Computed values

crystal  symmetry  theory  mass density [g/cm^3]  decomposition energy ΔEd (compound minus competing phases) [meV per atom]  cohesive energy [eV per atom]  expt.
AgAu6Sc7O14  R-3  r2SCAN  7.86  10  5.69  -
RbReO4  Pbcn, #60  r2SCAN+rVV10  4.86  26  5.40  RbReO4 (H0_4, I41/a): density 4.99 g/cm³
Y2AlN3  Pnma, #62  r2SCAN  5.26  204  6.01  -
monoclinic TlGaSe2  -  r2SCAN+rVV10  6.47  -80  3.37  density 6.4 g/cm³